Calculated properties

gas-phase reaction Mo(MeCp)(CO)2(NO) + SiH(NH2)3 → MoH(CO)2(NO) + Si(NH2)3(cyclo[C(CH3)CHCHCHCH]), second reactant: a molecular model of a hydride on nitride; surface modeled: silicon nitride by transition-state theory with Eckart tunneling on ωB97M-V//ωB97X-D3(BJ) (remark: not checked against measurements; in ωB97M-V at 300 °C it's limited by the products' separation, so only an upper bound; another of the model's groups binds in the highest saddle, which may lie too low) => log10 of the reaction probability per collision (100 °C, high-pressure limit) -41.1, log10 of the reaction probability per collision (200 °C, high-pressure limit) -32.0, log10 of the reaction probability per collision (300 °C, high-pressure limit) -26.1, log10 of the reaction probability per collision (400 °C, high-pressure limit) -22.0
bare TiN(100), reaction [C4H9S]* + Mo(MeCp)(CO)2(NO) → [C4H9S]Mo(MeCp)(CO)(NO)* + CO (Mo(MeCp)(CO)2(NO) = dicarbonyl(methylcyclopentadienyl)(nitrosyl)molybdenum) at a full inhibitor layer of butanethiol (bound by BuSH → C4H9S* + ½ H2; 5.6 per nm²), 1.78 nm² cell, gas at 10 Pa by transition-state theory on r2SCAN+rVV10 (remark: not checked against measurements; from a constrained structure, not a true saddle; the reference layer relaxed to a lower form; with estimated vibrations) => log10 of the reaction probability per collision (250 °C) -44.2
the gas-phase reaction Si(CH3)3(OCH3) + cyclo[OSiH2OSiH2OSiH2OSiH2] → Si(CH3)3(OSiH2OSiH2OSiH2OSiH2OCH3), second reactant: a molecular model of a siloxane ring of four Si; surface modeled: silica by transition-state theory with Eckart tunneling on ωB97M-V//ωB97X-D3(BJ) (remark: not checked against measurements) => log10 of the reaction probability per collision (100 °C, high-pressure limit) -22.1, log10 of the reaction probability per collision (200 °C, high-pressure limit) -19.1, log10 of the reaction probability per collision (300 °C, high-pressure limit) -17.1, log10 of the reaction probability per collision (400 °C, high-pressure limit) -15.7
amorphous HfO2 with 6.7 OH per nm², carrying the product of O-H* + MoO2Cl2 → O-MoO2Cl* + HCl, reaction MoO2Cl* + H2 → MoHO2* + HCl, 1.19 nm² cell, gas at 10 Pa by transition-state theory on rev-vdW-DF2//r2SCAN+rVV10 (remark: not checked against measurements; no saddle was found; one patch of a glass that a learned potential made) => log10 of the reaction probability per collision (250 °C) -14.5
bare W(110) slab, reaction Mo(CO)6 → Mo(CO)5* + CO* at a full inhibitor layer of butanal (bound by butanal → C4H7O* + ½ H2; 4.0 per nm²), less one molecule per cell,, 10 Pa gas pressure, 1.48 nm² cell by transition-state theory on rev-vdW-DF2//r2SCAN+rVV10 (remark: not checked against measurements; an upper limit; with estimated vibrations) => log10 of the reaction probability per collision (250 °C) 0.0
the gas-phase reaction HfI4 + Si(OH)(NH2)3 → Hf(OSi(NH2)3)I3 + HI, second reactant: a molecular model of a silanol on nitride; surface modeled: silicon nitride by transition-state theory with Eckart tunneling on ωB97M-V//ωB97X-D3(BJ) (remark: not checked against measurements; another of the model's groups binds in the highest saddle, which may lie too low; overstated, as the saddle lies below the reactants) => log10 of the reaction probability per collision (100 °C, high-pressure limit) -0.1, log10 of the reaction probability per collision (200 °C, high-pressure limit) -1.1, log10 of the reaction probability per collision (300 °C, high-pressure limit) -2.1, log10 of the reaction probability per collision (400 °C, high-pressure limit) -2.8
gas-phase reaction Si(OCH3)3(CH2CH2CH3) + Si(OH)(CH3)(OSiH3)2 → Si(CH3)(OSiH3)2(OSi(OCH3)2(CH2CH2CH3)) + CH3OH, second reactant: a molecular model of a silanol beside a methyl; surface modeled: a low-k organosilicate by transition-state theory with Eckart tunneling on ωB97M-V//ωB97X-D3(BJ) (remark: not checked against measurements) => log10 of the reaction probability per collision (100 °C, high-pressure limit) -16.6, log10 of the reaction probability per collision (200 °C, high-pressure limit) -15.1, log10 of the reaction probability per collision (300 °C, high-pressure limit) -14.0, log10 of the reaction probability per collision (400 °C, high-pressure limit) -13.2
amorphous SiO2 with 4.1 OH per nm², reaction [C4H9O3P]H* + Hf(NMe2)4 → [C4H9O3P]Hf(NMe2)3* + HNMe2 (Hf(NMe2)4 = tetrakis(dimethylamido)hafnium) at a full inhibitor layer of butylphosphonic acid (bound by BuPO3H2 + OH* → PC4H10O3* + H2O; 3.4 per nm²), less one molecule per cell,, 1.45 nm² cell, gas at 10 Pa by transition-state theory on rev-vdW-DF2//r2SCAN+rVV10 (remark: not checked against measurements; an upper limit; one patch of a glass that a learned potential made; the slab has a lower form; with estimated vibrations) => log10 of the reaction probability per collision (250 °C) 0.0
the gas-phase addition RuO4 + CH3OH → RuO3(CH3O)(OH) by transition-state theory with Eckart tunneling on ωB97M-V//ωB97X-D3(BJ) (remark: not checked against measurements; may be far slower at low pressure) => log10 of the reaction probability per collision (100 °C, high-pressure limit) -20.7, log10 of the reaction probability per collision (200 °C, high-pressure limit) -17.3, log10 of the reaction probability per collision (300 °C, high-pressure limit) -15.1, log10 of the reaction probability per collision (400 °C, high-pressure limit) -13.4
gas-phase protolytic ligand exchange between TiI4 and HN(CH3)2 forming Ti(N(CH3)2)I3 and HI by transition-state theory with Eckart tunneling on ωB97M-V//ωB97X-D3(BJ) (remark: this method missed its lab check on rates) => log10 of the reaction probability per collision (100 °C, high-pressure limit) -8.0, log10 of the reaction probability per collision (200 °C, high-pressure limit) -7.2, log10 of the reaction probability per collision (300 °C, high-pressure limit) -6.6, log10 of the reaction probability per collision (400 °C, high-pressure limit) -6.2
gas-phase ligand exchange Ru(dmpd)2 + AlH3 → RuH(dmpd) + AlH2(dmpd), dmpd: 2,4-dimethylpentadienyl by transition-state theory with Eckart tunneling on ωB97M-V//ωB97X-D3(BJ) (remark: not checked against measurements; in ωB97M-V at 300 °C it's limited by the products' separation, so only an upper bound; one step's saddle wasn't found in DFT) => log10 of the reaction probability per collision (100 °C, high-pressure limit) -20.8, log10 of the reaction probability per collision (200 °C, high-pressure limit) -15.7, log10 of the reaction probability per collision (300 °C, high-pressure limit) -12.3, log10 of the reaction probability per collision (400 °C, high-pressure limit) -9.9
homogeneous gas-phase protolytic reaction between HfCl4 and N2H4 producing Hf(NH2NH)Cl3 and HCl by transition-state theory with Eckart tunneling on ωB97M-V//ωB97X-D3(BJ) (remark: this method missed its lab check on rates) => log10 of the reaction probability per collision (100 °C, high-pressure limit) -6.5, log10 of the reaction probability per collision (200 °C, high-pressure limit) -6.1, log10 of the reaction probability per collision (300 °C, high-pressure limit) -5.8, log10 of the reaction probability per collision (400 °C, high-pressure limit) -5.6